Simulation summary

Task: estimate the DFT (r2SCAN) result for CdHg₅S₂Te₄ (space group P3m1, no. 156).
Answer: volume 32.2 Å³ per atom